Computed values

TASK on r2SCAN geometries predicts that Ce_Zn-doped Zn2SnO4 (P4122) at 12.5% site fraction, 3.1×10²¹ Ce/cm³ (periodic array of neutral dopants, site beside 4 O, at the undoped r2SCAN lattice, no spin-orbit coupling) (remark: not checked against measurements) has an energy of the lowest minority-spin VBM-derived level relative to the undoped VBM of -0.400 eV, a minority-spin spectral weight carried by the lowest level arising from the splitting of the valence band maximum (VBM) of 18 %, a shift of the second-lowest minority-spin VBM-derived level upon doping of -0.290 eV, a minority-spin spectral weight of the second-lowest level of the split valence band edge of 14 %, a doping shift of the third-lowest component of the split valence band edge, minority spin of -0.225 eV and a share of the valence band edge spectral weight carried by its third-lowest sublevel, minority spin of 8 %.